First-principles data

Compound; Symmetry; Theory; Formation enthalpy [eV atom⁻¹]
Mg4Se3S; P-43m; GAM; -0.87